Computed values

According to DFT-PBEsol, La5Rh2In (space group Fmmm) has a length of lattice vector a of 11.26 Å, a lattice parameter b of 11.27 Å and a c lattice constant of 14.01 Å.

At the DFT (r2SCAN) level, the point defect Ag_In in Al₂InIr₃ (space group P4/mmm) (1 in 4) shows a length of lattice vector a of 2.993 Å, a c lattice constant of 9.685 Å, an avg. dopant–NN distance (14 neighbors) of 2.952 Å and a per-atom volume change ΔV/V0 of -0.675 %.

According to DFT (r2SCAN), the point defect Sb_Ag in α-silver gallium oxide (1 in 7) has a length of lattice vector a of 2.992 Å, a c lattice constant of 18.91 Å, an avg. dopant–NN distance (2 neighbors) of 2.186 Å and a per-atom volume change ΔV/V0 of 1.534 %.

At the DFT (r2SCAN) level, the point defect As_Se (next to 3 Be and 1 Zn) in Be₂HgSe₄Zn (space group Cm) (12.5% As) shows a length of lattice vector a of 13.26 Å, a lattice parameter b of 3.832 Å, a c lattice constant of 6.754 Å, an avg. dopant–NN distance (4 neighbors) of 2.303 Å and a per-atom volume change ΔV/V0 of -1.103 %.

According to DFT (r2SCAN), Mg6PtGa2 (space group P-62m) has a length of lattice vector a of 7.702 Å, a c lattice constant of 3.360 Å, a density ρ of 4.622 g/cm3, an average distance from each atom to its closest neighbor of 2.781 Å and a smallest interatomic separation of 2.649 Å.

At the DFT (r2SCAN) level, P substituting for As (site 1 of 3) in Zr2CuAs4 (space group P-4m2) (1 in 16) shows a length of lattice vector a of 3.747 Å, a c lattice constant of 9.178 Å, an avg. dopant–NN distance (8 neighbors) of 2.708 Å and a per-atom volume change ΔV/V0 of -0.643 %.

According to DFT (r2SCAN), the point defect Ni_Au (site 2 of 3) in Au₄Ga₃Y₂Zn (space group C222) (1 in 12) has a length of lattice vector a of 6.060 Å, a lattice parameter b of 6.033 Å, a c lattice constant of 10.52 Å, an avg. dopant–NN distance (4 neighbors) of 2.390 Å and a per-atom volume change ΔV/V0 of -1.520 %.

According to DFT (r2SCAN), AgFeSc₂ (space group P4/mmm) has a length of lattice vector a of 3.143 Å, a c lattice constant of 7.047 Å, a density ρ of 6.052 g/cm3, an average distance from each atom to its closest neighbor of 2.760 Å and a smallest interatomic separation of 2.676 Å.

At the r2SCAN+D3(BJ) level, the point defect Br_Se in HfS₃SeSn (space group P1̄) (1 in 4) shows a length of lattice vector a of 3.662 Å, a lattice parameter b of 6.349 Å, a c lattice constant of 12.59 Å, an avg. dopant–NN distance (3 neighbors) of 2.777 Å and a per-atom volume change ΔV/V0 of -0.269 %.

According to DFT (r2SCAN), the point defect Hg_Zn in As₄CdSi₂Zn (space group I4̄) (1 in 8) has a length of lattice vector a of 5.772 Å, a c lattice constant of 10.97 Å, an avg. dopant–NN distance (4 neighbors) of 2.631 Å and a per-atom volume change ΔV/V0 of 0.712 %.

According to DFT (r2SCAN), Hf₄In₂N₇Sc (space group C2/m) has a length of lattice vector a of 14.09 Å, a lattice parameter b of 3.215 Å and a c lattice constant of 7.935 Å.

At the DFT (r2SCAN) level, Au₂Ba₅Sr₂ (space group P3̄m1) shows a length of lattice vector a of 4.584 Å, a c lattice constant of 26.21 Å, a density ρ of 4.371 g/cm3, an average distance from each atom to its closest neighbor of 3.784 Å and a smallest interatomic separation of 3.225 Å.

According to hybrid DFT (HSE06), PbTi2O5 (space group Pmmn) has a length of lattice vector a of 3.706 Å, a lattice parameter b of 11.57 Å and a c lattice constant of 5.297 Å.

According to DFT-PBEsol, Zn substituting for Ga (site 5 of 6) in Ga6AlSb7 (space group P1) (1 in 12) has a length of lattice vector a of 4.314 Å, a lattice parameter b of 9.677 Å, a c lattice constant of 10.57 Å, an avg. dopant–NN distance (4 neighbors) of 2.600 Å and a per-atom volume change ΔV/V0 of -0.504 %.

At the DFT (r2SCAN) level, the point defect Ti_Y in ScTe₂Y₂ (space group P4/mbm) (1 in 12) shows a length of lattice vector a of 8.073 Å, a c lattice constant of 4.008 Å, an avg. dopant–NN distance (6 neighbors) of 3.011 Å and a per-atom volume change ΔV/V0 of -1.737 %.

According to hybrid DFT (HSE06), SrAl2Po4 (space group I422) has a length of lattice vector a of 8.570 Å, a c lattice constant of 6.867 Å, a density ρ of 6.437 g/cm3, an average distance from each atom to its closest neighbor of 2.853 Å and an average distance from Sr to its 8 nearest neighbors of 3.599 Å.